Calculated properties

With r²SCAN, we obtain for GeRu2O6 (P42/mnm, no. 136) a density of 6.73 g/cm³, an energy above competing phases of 21 meV/atom and a cohesive energy of 5.10 eV/atom. Calculations on RbFeO2 (P-62c, no. 190) with r²SCAN yield a density of 3.37 g/cm³ and a cohesive energy of 4.53 eV/atom. With r²SCAN, we obtain for GeSi2O6 (P3212) a density of 3.21 g/cm³, an energy above competing phases of 35 meV/atom and a cohesive energy of 5.95 eV/atom. Calculations on TiSeF8 (P212121, no. 19) with r2SCAN+rVV10 yield a density of 3.31 g/cm³, an energy above competing phases of -6 meV/atom and a cohesive energy of 4.22 eV/atom. With r2SCAN+rVV10, we obtain for AlMoO3(PO4) (P21/c, no. 14) a density of 3.38 g/cm³, an energy above competing phases of 39 meV/atom and a cohesive energy of 5.85 eV/atom. With r²SCAN, we obtain for VCuSi2 (C2, no. 5) a density of 5.77 g/cm³, an energy above competing phases of 38 meV/atom, a cohesive energy of 4.79 eV/atom and a states at Fermi level of 0.47 per eV per atom. Calculations on Zn5MnO5(OH)6F (P3m1) with r²SCAN yield a density of 3.91 g/cm³, an energy above competing phases of 108 meV/atom and a cohesive energy of 3.70 eV/atom. With r2SCAN+rVV10, we obtain for GeV3OS4 (P-1, no. 2) a density of 4.12 g/cm³, an energy above competing phases of 98 meV/atom, a cohesive energy of 5.04 eV/atom and a states at Fermi level of 0.16 per eV per atom.